Computed values

hafnium(IV) carbide in Fm-3m, keeping the TiC lattice; DFT-PBE; bulk elastic modulus 516 GPa [observed: unstrained HfC (B1 NaCl, Fm-3m): bulk modulus = 242 GPa (298 K)]
ScBa2TaO6 in Amm2; MACE-MPA-0 (machine-learned potential); bulk elastic modulus 125 GPa
PbBi6Se10 in R-3m; PET-OMat-S+D3(BJ) (machine-learned potential); bulk elastic modulus 40 GPa
In4PAs3 in Pm; DFT-PBEsol; bulk elastic modulus 58 GPa
Ge5Si in P2/m; GFN1-xTB (tight binding); bulk elastic modulus 71 GPa
V2SeS in P-6m2; PET-MAD-S 1.6 (machine-learned potential); bulk elastic modulus 137 GPa
platinum; DFT-PBEsol; bulk elastic modulus 293 GPa [observed: bulk modulus = 277 GPa (isothermal)]
RuCo in Cm; PET-OMat-S (machine-learned potential); bulk elastic modulus 193 GPa
CuInSn in Cm; PET-OMat-S (machine-learned potential); bulk elastic modulus 57 GPa
Sc3TlN in Pm-3m; MACE-MPA-0 (machine-learned potential); bulk elastic modulus 101 GPa
YLuO3 in R32; MACE-MPA-0+D3(BJ) (machine-learned potential); bulk elastic modulus 149 GPa
SiGe in P-3m1; Tersoff (force field); bulk elastic modulus 86 GPa